crystal  symmetry  system  measured  theory  remark  result
rhombohedral Lu6MoO12  R-3  -  -  r2SCAN  -  second-order elastic constant C33 292.5 GPa; second-order elastic constant C44 82.48 GPa; Voigt-Reuss-Hill Poisson ratio ν_VRH 0.307; polycrystalline longitudinal sound velocity 5.332 km s⁻¹; shear sound speed (polycrystalline) 2.811 km s⁻¹; Θ_D (elastic) 400.7 K
tetragonal BaWO₄  -  started as C2/c  -  PBEsol  doubtful: a label or description may not fit the structure that was computed  second-order elastic constant C33 83.04 GPa; second-order elastic constant C44 26.76 GPa; E − E(I41/a) 0.000 meV atom⁻¹
In₂Al₄As₅Bi  P3m1  -  -  r2SCAN  -  second-order elastic constant C33 135.2 GPa; second-order elastic constant C44 27.91 GPa; Voigt-Reuss-Hill Poisson ratio ν_VRH 0.268; polycrystalline longitudinal sound velocity 4.714 km s⁻¹; shear sound speed (polycrystalline) 2.655 km s⁻¹; Θ_D (elastic) 296.5 K
LaY₄  R-3m  -  -  PBEsol  -  second-order elastic constant C33 81.20 GPa; second-order elastic constant C44 22.15 GPa; Voigt-Reuss-Hill Poisson ratio ν_VRH 0.244; polycrystalline longitudinal sound velocity 3.703 km s⁻¹; shear sound speed (polycrystalline) 2.153 km s⁻¹; Θ_D (elastic) 225.3 K
Ru₂NiAl₄  R-3m  -  -  PBEsol  -  second-order elastic constant C33 212.3 GPa; second-order elastic constant C44 50.80 GPa; Voigt-Reuss-Hill Poisson ratio ν_VRH 0.336; polycrystalline longitudinal sound velocity 6.277 km s⁻¹; shear sound speed (polycrystalline) 3.119 km s⁻¹; Θ_D (elastic) 431.4 K
ZrPt₄Se₈Te₂  P3m1  -  -  r2SCAN+D3(BJ)  -  second-order elastic constant C33 29.79 GPa; second-order elastic constant C44 21.87 GPa; Voigt-Reuss-Hill Poisson ratio ν_VRH 0.234
SrLiAs  P6₃/mmc  -  -  r2SCAN  -  second-order elastic constant C33 68.93 GPa; second-order elastic constant C44 36.62 GPa; Voigt-Reuss-Hill Poisson ratio ν_VRH 0.172; polycrystalline longitudinal sound velocity 4.826 km s⁻¹; shear sound speed (polycrystalline) 3.038 km s⁻¹; Θ_D (elastic) 345.9 K
Ag6Cu  R-3  -  -  HSE06  -  second-order elastic constant C33 147.8 GPa; second-order elastic constant C44 18.43 GPa; Voigt-Reuss-Hill Poisson ratio ν_VRH 0.401; polycrystalline longitudinal sound velocity 3.434 km s⁻¹; shear sound speed (polycrystalline) 1.395 km s⁻¹; Θ_D (elastic) 183.0 K
GaAl₄BAs₆  P3m1  -  -  r2SCAN  -  second-order elastic constant C33 174.3 GPa; second-order elastic constant C44 43.25 GPa; Voigt-Reuss-Hill Poisson ratio ν_VRH 0.251; empirically estimated Vickers hardness 7.196 GPa; polycrystalline longitudinal sound velocity 5.894 km s⁻¹; shear sound speed (polycrystalline) 3.398 km s⁻¹
CS₂  P4₂/mnm  -  -  rVV10  -  second-order elastic constant C33 11.23 GPa; second-order elastic constant C44 3.30 GPa
TaW4Ru4  I4/mmm  -  -  PBEsol  -  second-order elastic constant C33 429.8 GPa; second-order elastic constant C44 117.6 GPa; Voigt-Reuss-Hill Poisson ratio ν_VRH 0.354; polycrystalline longitudinal sound velocity 5.132 km s⁻¹; shear sound speed (polycrystalline) 2.442 km s⁻¹; Θ_D (elastic) 330.6 K
Ba₅AuZn₄  P4/mmm  -  -  HSE06  -  second-order elastic constant C33 34.72 GPa; second-order elastic constant C44 14.84 GPa; Voigt-Reuss-Hill Poisson ratio ν_VRH 0.254; polycrystalline longitudinal sound velocity 2.672 km s⁻¹; shear sound speed (polycrystalline) 1.535 km s⁻¹; Θ_D (elastic) 155.9 K
Hf₃Co₄Al  R-3m  on the lattice of Hf3Ru4Al  -  PBEsol  -  second-order elastic constant C33 208.8 GPa; second-order elastic constant C44 64.13 GPa; maximum local spin moment 1.005 μ_B; Voigt-Reuss-Hill Poisson ratio ν_VRH 0.264; polycrystalline longitudinal sound velocity 4.406 km s⁻¹; shear sound speed (polycrystalline) 2.497 km s⁻¹
Y₃CuO  P4/mbm  -  -  PBEsol  -  second-order elastic constant C33 158.1 GPa; second-order elastic constant C44 45.06 GPa; Voigt-Reuss-Hill Poisson ratio ν_VRH 0.271; polycrystalline longitudinal sound velocity 5.101 km s⁻¹; shear sound speed (polycrystalline) 2.860 km s⁻¹; Θ_D (elastic) 350.9 K
ScCrC₂  P4/nmm  -  -  r2SCAN  -  second-order elastic constant C33 489.5 GPa; second-order elastic constant C44 71.55 GPa; Voigt-Reuss-Hill Poisson ratio ν_VRH 0.300; polycrystalline longitudinal sound velocity 8.342 km s⁻¹; shear sound speed (polycrystalline) 4.455 km s⁻¹; Θ_D (elastic) 678.9 K
YSc₂GaC  P4/mmm  -  -  PBEsol  -  second-order elastic constant C33 226.8 GPa; second-order elastic constant C44 67.18 GPa; Voigt-Reuss-Hill Poisson ratio ν_VRH 0.182; polycrystalline longitudinal sound velocity 6.713 km s⁻¹; shear sound speed (polycrystalline) 4.186 km s⁻¹; Θ_D (elastic) 514.4 K
Ba₄Mg₃Zn  P4/mmm  -  -  LDA  -  second-order elastic constant C33 30.33 GPa; second-order elastic constant C44 20.75 GPa; Voigt-Reuss-Hill Poisson ratio ν_VRH 0.241; polycrystalline longitudinal sound velocity 3.101 km s⁻¹; shear sound speed (polycrystalline) 1.812 km s⁻¹; Θ_D (elastic) 182.3 K
CsRb₃Gd₄O₈  R-3m  -  -  PBEsol  -  second-order elastic constant C33 142.3 GPa; second-order elastic constant C44 28.75 GPa; maximum local spin moment 6.860 μ_B; Voigt-Reuss-Hill Poisson ratio ν_VRH 0.268; polycrystalline longitudinal sound velocity 4.605 km s⁻¹; shear sound speed (polycrystalline) 2.591 km s⁻¹
TaW₃S₈  P-6m2  -  -  GFN1-xTB (tight binding)  doubtful: it relaxed to a cell whose proportions differ from the given one's by over 8%  second-order elastic constant C33 86.19 GPa; second-order elastic constant C44 7.43 GPa; Voigt-Reuss-Hill Poisson ratio ν_VRH 0.293
AlBAs₂  R3m  -  -  r2SCAN  -  second-order elastic constant C33 237.3 GPa; second-order elastic constant C44 52.94 GPa; Voigt-Reuss-Hill Poisson ratio ν_VRH 0.225; empirically estimated Vickers hardness 9.541 GPa; polycrystalline longitudinal sound velocity 6.455 km s⁻¹; shear sound speed (polycrystalline) 3.844 km s⁻¹
MoC  P-6m2  on the lattice of VC  unstrained MoC (hexagonal): Poisson's ratio 0.204; unstrained MoC (phase not stated): Debye temperature 620 K  HSE06  -  second-order elastic constant C33 1413 GPa; second-order elastic constant C44 403.7 GPa; Voigt-Reuss-Hill Poisson ratio ν_VRH 0.266; polycrystalline longitudinal sound velocity 10.28 km s⁻¹; shear sound speed (polycrystalline) 5.808 km s⁻¹; Θ_D (elastic) 922.1 K
Ba₂TaSnO₆  P4/mmm  -  -  HSE06  -  second-order elastic constant C33 172.3 GPa; second-order elastic constant C44 72.62 GPa; Voigt-Reuss-Hill Poisson ratio ν_VRH 0.229; polycrystalline longitudinal sound velocity 5.499 km s⁻¹; shear sound speed (polycrystalline) 3.262 km s⁻¹; Θ_D (elastic) 441.1 K
TaPt₃S₃Se₅  P3m1  -  -  r2SCAN+D3(BJ)  -  second-order elastic constant C33 29.53 GPa; second-order elastic constant C44 17.12 GPa; Voigt-Reuss-Hill Poisson ratio ν_VRH 0.239
Al₂TeSe  P3m1  -  -  HSE06+D3  -  second-order elastic constant C33 18.01 GPa; second-order elastic constant C44 4.60 GPa; Voigt-Reuss-Hill Poisson ratio ν_VRH 0.239
Cs₂MgSnSe₄  I-42m  on the lattice of Cs2MgSnTe4  -  PBEsol  -  second-order elastic constant C33 48.96 GPa; second-order elastic constant C44 2.91 GPa; Voigt-Reuss-Hill Poisson ratio ν_VRH 0.210; polycrystalline longitudinal sound velocity 1.964 km s⁻¹; shear sound speed (polycrystalline) 1.190 km s⁻¹; Θ_D (elastic) 116.6 K
YSc₂AlC  P4/mmm  -  -  HSE06  -  second-order elastic constant C33 226.4 GPa; second-order elastic constant C44 75.24 GPa; Voigt-Reuss-Hill Poisson ratio ν_VRH 0.169; polycrystalline longitudinal sound velocity 7.609 km s⁻¹; shear sound speed (polycrystalline) 4.802 km s⁻¹; Θ_D (elastic) 580.9 K
Co₄ZnGa₃  P4/mmm  -  -  HISS  -  second-order elastic constant C33 335.0 GPa; second-order elastic constant C44 136.6 GPa; Voigt-Reuss-Hill Poisson ratio ν_VRH 0.257; polycrystalline longitudinal sound velocity 6.272 km s⁻¹; shear sound speed (polycrystalline) 3.588 km s⁻¹; Θ_D (elastic) 530.1 K
Mn₆C  P-31m  -  -  r2SCAN  -  second-order elastic constant C33 504.0 GPa; second-order elastic constant C44 165.3 GPa; Voigt-Reuss-Hill Poisson ratio ν_VRH 0.282; polycrystalline longitudinal sound velocity 7.929 km s⁻¹; shear sound speed (polycrystalline) 4.371 km s⁻¹; Θ_D (elastic) 676.2 K
Ti₅C₄O  R-3m  -  -  r2SCAN  -  second-order elastic constant C33 463.8 GPa; second-order elastic constant C44 158.6 GPa; Voigt-Reuss-Hill Poisson ratio ν_VRH 0.217; polycrystalline longitudinal sound velocity 9.794 km s⁻¹; shear sound speed (polycrystalline) 5.888 km s⁻¹; Θ_D (elastic) 896.8 K
Zr₂GeC MAX phase  -  -  -  r2SCAN  -  second-order elastic constant C33 267.2 GPa; second-order elastic constant C44 101.7 GPa; Voigt-Reuss-Hill Poisson ratio ν_VRH 0.249; polycrystalline longitudinal sound velocity 6.405 km s⁻¹; shear sound speed (polycrystalline) 3.701 km s⁻¹; Θ_D (elastic) 479.9 K
Mg₂Cd₃S₅  I-4m2  on the lattice of Mg2Cd3Se5  -  PBEsol  -  second-order elastic constant C33 46.79 GPa; second-order elastic constant C44 26.13 GPa; Voigt-Reuss-Hill Poisson ratio ν_VRH 0.237; polycrystalline longitudinal sound velocity 4.153 km s⁻¹; shear sound speed (polycrystalline) 2.439 km s⁻¹; Θ_D (elastic) 267.3 K
BaCaPBr  R-3m  -  -  PBEsol  -  second-order elastic constant C33 22.50 GPa; second-order elastic constant C44 22.55 GPa; Voigt-Reuss-Hill Poisson ratio ν_VRH 0.303; polycrystalline longitudinal sound velocity 3.435 km s⁻¹; shear sound speed (polycrystalline) 1.826 km s⁻¹; Θ_D (elastic) 190.3 K